Simulation summary

crystal	space group	system	functional	remark	result
otherwise H-saturated Si(110)	-	reaction GeH3C4H9(g) → GeH2C4H9* + H* (dissociative adsorption) at two bonded surface atoms (bare Si and bare Si), surface cell area 1.25 nm²	r2SCAN+rVV10	this method missed its lab check on barriers; other bonds change too; the product isn't quite the equation's	reverse barrier 1.06 eV
(100) facet of HfF₄	-	ligand transfer F* + TiCl4 → Cl* + TiFCl3, which hands Cl to a top Hf atom (originally bonded to 6 F), surface unit cell of 1.52 nm²	HSE06-D3(BJ)//r2SCAN+rVV10	r2SCAN+rVV10 missed its lab check on barriers; a higher saddle may lie on the way; a lower path may exist; the saddle may be that of another motion	activation barrier (from the adsorbed state) 0.41 eV; transition-state energy (relative to the separated reactants) -0.57 eV; reverse barrier (from the adsorbed products) 0.06 eV; overall barrier (largest rise from any state to a later one, desorption included) 0.98 eV
4H-SiC	P63mc	B on Si's site next to a vacancy of C, 4H polytype, charge +1, C3v symmetry, atom: the defect's B, with 3 C as neighbours	r2SCAN	-	single-atom (Einstein) wavenumber (stiffest axis, with all other atoms held) 750 cm-1; single-atom (Einstein) wavenumber (middle axis, with all other atoms held) 744 cm-1; single-atom (Einstein) wavenumber (softest axis, with all other atoms held) 606 cm-1
benzene adsorbed on bare W(110)	-	coverage 0.88 × 10¹⁴ cm⁻², molecular state	r2SCAN+rVV10	this method missed its lab check	adsorption energy (negative if bound) -2.93 eV
Rb2LaNb2O7	Cmcm	r2SCAN structure, axes c < b < a	r2SCAN+SOC	-	mean Fermi velocity 5.67 ×10⁵ m/s
the reaction AlH(CH3)2* → AlH(CH3)* + CH3* on Al-terminated Al3Ta(110)	-	-	r2SCAN+rVV10//rev-vdW-DF2	this method puts whole depositions too far uphill	reaction energy (each species adsorbed separately) 0.41 eV
wurtzite cadmium(II) selenide	-	La atom occupying a Cd lattice site	HSE06	a further charge may be stable; this method missed its lab check	highest stable charge 1 e; lowest stable charge 0.00 e
β-Si3N4	P63/m	vacancy of N, charge 0, spin 1/2, on the N site with 3 Si at a mean 1.73 Å, about Cs symmetry, nucleus: N with 3 Si at 1.73 to 1.76 Å, 4.25 Å from the atom with the most spin, mean of 2 alike	HSE06	-	principal ¹⁴N hyperfine value (smallest in size) 6.18 MHz; principal ¹⁴N hyperfine value (middle in size) 6.21 MHz; principal ¹⁴N hyperfine value (largest in size) 9.23 MHz; core-polarization part of the isotropic ¹⁴N hyperfine coupling -0.79 MHz
model native oxide of Cu: Cu₂O(100), bridging OH coverage 5.6 per nm²	-	reaction Ru(tmm)(CO)3 → Ru(tmm)(CO)2* + CO (Ru(tmm)(CO)3 = tricarbonyl(trimethylenemethane)ruthenium) at a full inhibitor layer of acetic acid (bound by AcOH + OH* → C2H3O2* + H2O; 5.6 per nm²), surface cell area 1.43 nm², p = 10 Pa	transition-state theory on optB88-vdW//r2SCAN+rVV10	not checked against measurements; a surface atom is drawn up, over an unknown barrier; from a constrained structure, not a true saddle; its electronic state is in doubt; the final products' energy is unknown; with estimated vibrations	log10 of the net rate per site in s⁻¹, ignoring competing reactions (150 °C) -46.2; log10 of the net rate per site in s⁻¹, ignoring competing reactions (250 °C) -37.6; log10 of the net rate per site in s⁻¹, ignoring competing reactions (350 °C) -31.8
gaseous OsMe4⁺	-	cation of: tetramethylosmium	ωB97M-V//ωB97X-D3(BJ)	-	ground-state spin multiplicity 2
a-SiO₂ with a surface OH coverage of 4.1 per nm²	-	reaction O-H* + Ru(C6H6)(chd) → O-Ru(C6H6)(chd·H)* (Ru(C6H6)(chd) = (benzene)(1,3-cyclohexadiene)ruthenium) at a full inhibitor layer of (dimethylamino)trimethylsilane (bound by SiMe3(NMe2) + H* → SiC3H9* + C2H7N; 2.8 per nm²), surface cell area 1.45 nm², p = 10 Pa	transition-state theory on r2SCAN+rVV10	not checked against measurements; a spectator ligand has slipped on or left its metal; one patch of a glass that a learned potential made; the product can fall back, so it assumes a further step that takes 1 s; the slab has a lower form; with estimated vibrations	log10 of the net rate per site in s⁻¹, ignoring competing reactions (150 °C) -44.3; log10 of the net rate per site in s⁻¹, ignoring competing reactions (250 °C) -38.8; log10 of the net rate per site in s⁻¹, ignoring competing reactions (350 °C) -35.0
amorphous In-Ga-Zn oxide (In:Ga:Zn = 3:1:2)	-	In atom (bonded to 5 O; 3.39 Å from the defect) at an O vacancy (charge 0; the missing O was bonded to 1 In, 1 Ga and 2 Zn; nearest metals Ga at 1.8 Å, Zn at 1.9 Å, Zn at 2.4 Å, In at 2.5 Å and In at 3.4 Å)	r2SCAN	such values missed their lab check, which had only other elements; a learned potential made the glass	quadrupole coupling C_Q of ¹¹⁵In 197 MHz; field-gradient asymmetry η 0.51
Si dangling bond (backed by two N and one O) with added H near the interface of Si4O5N2 on Si(001)	-	d_int = 4.1 Å (in a-Si₄O₅N₂, from interface #1)	HISS	one site in one model; a lower structure may be missing; not checked against measurements	passivation reaction energy (negative if exothermic) exchanging atoms with H2 molecules (Fermi level at mid-gap of Si) -0.77 eV
hydroxylated α-Al2O3(0001), with 15.3 bridging OH per nm²	-	band of the O-H stretch of OH bonded to two Al (the lower in wavenumber of 2 such; one mode per cell) at the reacting site after the step O-H* + O-HfCl3* → (O)2HfCl2* + HCl (earlier: HfCl4 binds at O-H and loses Cl as HCl), 1.4 nm² cell	PBEsol	the product may have lower forms	mean length of the stretching bonds 0.974 Å
hydrogen-free a-SiOC containing 9 at.% carbon (Si₄₂C₁₀O₆₄ cell)	-	5 configurations, 116 atoms/cell	PBE0-D3(BJ) on r2SCAN+rVV10 geometries	the glass is a bond-switching model	theoretical median gap at Γ with tail states 6.71 eV
tetragonal Hf₀.₅Zr₀.₅O₂ (P42/nmc) whose cation sites are 6.25% Al and 3.12% Si and whose O sites are 1.56% vacant for charge compensation	-	fully relaxed, single Zr₁₅Hf₁₄Al₂SiO₆₃ SQS	PBEsol	the same calculation in r2SCAN+rVV10 missed its lab check; the tetragonal cell is distorted, and is tetragonal only on average	mean static permittivity (at fixed strain) 33.0; lowest principal static permittivity (at fixed strain) 20.4; middle principal static permittivity (at fixed strain) 35.9; highest principal static permittivity (at fixed strain) 42.7
uncovered Cu(111) compared with a SiOCH surrogate, methylated amorphous SiO₂ carrying 2.8 Si-bound CH₃ and 1.4 OH per nm²	-	initial uptake of (ethylcyclopentadienyl)(pyrrolyl)ruthenium with no inhibitor, gas-phase precursor at a pressure of 10 Pa	transition-state theory on r2SCAN+rVV10 (no better than guessing on published processes)	this method missed its lab check on sticking probabilities; first steps on ideal surfaces, not a film's selectivity; one patch of a glass that a learned potential made; the limits are for a further step that takes 1 s or no time; the slab may have a lower form; this approach missed its lab check on selectivity; uptake on Cu(111) may be too high	lower limit of log10 of the uptake rate on Cu(111) over that on SiOCH (250 °C) 8.4; upper limit of log10 of the uptake rate on Cu(111) over that on SiOCH (250 °C) 11.4
dmap adsorbed on Ni/Si-terminated NiSi(111) precovered with 7.8 O per nm²	-	1.16 nm² cell, dmap: 1-dimethylamino-2-propoxide	optB88-vdW//rev-vdW-DF2	the same calculation in rev-vdW-DF2 missed its lab check on clean surfaces; the surface itself rearranges; the layer rearranges into a lower form than its reference; the layer has a lower arrangement that the search missed; the search may have missed a lower arrangement of the layer	formation energy (against CH4(g), H2O(g), NH3(g) and H2(g)) 2.34 eV; change in adsorption energy from the clean surface (positive if weaker) 0.12 eV
M-phase (P21/c) ZrO₂ (-111) film with 5 layers of metal ions and vacuum on both sides	-	4 HF adsorbed on each surface per 44 Å² cell	r2SCAN+rVV10	not checked against measurements; sensitive to the arrangement of H; the k-mesh can miss a band edge	electron affinity (from the bulk band edge, mean of both faces) 2.59 eV
complexation equilibrium [Zn(H₂O)₆]²⁺ + C₂H₃O₂⁻ ⇌ [Zn(C₂H₃O₂)(H₂O)₅]⁺ + H₂O in water	-	ligand, in any protonation state: acetate	ωB97M-V/SMD//B3LYP-D4 with no outer waters	this method missed its lab check; the method's mean absolute error on like measurements is 8.1 log units	log10 of the binding constant at 25 °C 7.0; standard Gibbs energy of reaction at 25 °C -40.1 kJ/mol
cubic metallic silver (Ag)	Fm-3m, no. 225	r²SCAN geometry	r2SCAN + Boltzmann transport with a constant mean free path	not checked against measurements	transverse orbital magnetoresistance Δρ/ρ (averaged over three axes, with field times mean free path at 100 T nm) 0.042 %; transverse orbital magnetoresistance Δρ/ρ (averaged over three axes, with field times mean free path at 1000 T nm) 2.1 %; longitudinal orbital magnetoresistance Δρ/ρ (averaged over three axes, with field times mean free path at 100 T nm) 0.082 %; longitudinal orbital magnetoresistance Δρ/ρ (averaged over three axes, with field times mean free path at 1000 T nm) 4.2 %
a vacancy of O at the 180° domain wall on (010) in polar orthorhombic (Pca21) HfO2	-	with the tetragonal pattern kept and the polar layers in register, charge +1, defect at (0.25, 0.75, 0.25) of the non-polar parent's cell, 3-fold O site, one defect per 53 Å² of wall	r2SCAN on r2SCAN+rVV10 geometries	not checked against measurements; uncorrected for its images' field, which can attract the wall	size of its energy difference between the two domains 0.007 eV
rubidium–cesium neutral-atom pair in isolation	-	lowest state found, φ defined by V(r) = (Z_1Z_2e²/4πε_0r)φ(r)	scalar-relativistic r2SCAN	not checked against measurements	screening function (2.4 Å apart) 0.000293; screening function (2.6 Å apart) 0.000182; screening function (2.8 Å apart) 0.000114; screening function (3 Å apart) 7.06e-05; screening function (3.25 Å apart) 3.4e-05; screening function (3.5 Å apart) 7.25e-06
gaseous RhClF5	-	-	ωB97M-V//ωB97X-D3(BJ)	-	ground-state spin multiplicity 4